crystal, symmetry, case, method, remark, density of states at the Fermi level [states/(eV atom)]
cubic elemental tantalum, "Im3̄m, #229", "free-standing wire, 0.49 nm across and running along [111],, 3-atom repeat unit", PBEsol + non-self-consistent spin-orbit coupling on rescaled r2SCAN geometries, "functionals differ widely on its moments; run without spin, though it may be magnetic", 1.33